Calculated properties

CrF$_6$Sc (1 0 0) (No. 225), F termination above ScCrF$_4$, from the bulk band edges
functional: HSE
conduction band minimum below the vacuum level: 4.61 eV

kappa-AlF$_3$ (3 1 0), AlF$_3$ termination above 2 F, from the bulk band edges
functional: HSE
conduction band minimum below the vacuum level: 1.74 eV